| Compound | Symmetry | System | Method | Remark | Result | lab value |
|---|---|---|---|---|---|---|
| TiZr₃Ge₄Si₄ | C222 | - | AM05 | doubtful: it includes the strain energy of another functional's geometry | formation energy referenced to the F222 phases of TiGeSi and ZrGeSi 14.47 meV/atom | - |
| Li2PNO6 | R32 | Pt substituting for Li, 7.14% Pt | DFT-r2SCAN | doubtful | computed largest E_g near the Fermi energy 1.098 eV | - |
| FeCrBr₆ | R3 | - | rev-vdW-DF2 | not the ground state | largest atomic spin magnetic moment 3.734 Bohr magnetons | - |
| PtSe₂ | - | Bi_Pt center in a sheet, doped with 25% bismuth | DFT-PBEsol | - | density of states N(E) averaged over approximately E_F ± 0.4 eV 0.214 states/eV per atom | - |
| InTaPI | P3m1 | free-standing 2D crystal, 1-layer | DFT (LDA) | - | density of states N(E) averaged over approximately E_F ± 0.2 eV 0.599 states/eV per atom | - |
| tetragonal TiSrO₃ | I4/mcm | Ti_Sr⁰ center, 40-site supercell | DFT-PBEsol | - | mean outward relaxation of the nearest neighbours around the defect -0.086 angstrom; greatest distance moved by any host atom 0.564 angstrom | - |
| SiC | I-4m2 | (001) biaxial strain, ε_∥ = +1% | DFT-PBEsol | - | computed largest E_g near the Fermi energy 1.069 eV; computed energy gap between occupied and unoccupied states 1.069 eV | unstrained SiC (2H, P63mc): band gap 3.33 eV (indirect) |
| Ga2AlAs3 | Pm | - | r2SCAN+D3(BJ) | doubtful: it includes the strain energy of another functional's geometry | enthalpy of formation -0.49 eV/atom | - |